Simulation summary

[r2SCAN+rVV10] a single Ru adatom on Cu(100) with Au in a quarter of its top layer (remark: the adatom is metastable, as it's lower once it enters or rearranges the surface; the added element's arrangement is assumed): nearest Cu neighbor distance at the minimum-energy binding site = 2.42 Å, height h at the preferred adsorption site, above the top atom of the clean surface = 1.54 Å, atoms-in-molecules (AIM) charge at the lowest-energy site = 0.11 e, abs(m_s) of the adatom from Hirshfeld partitioning, lowest-energy adsorption site = 2.35 μB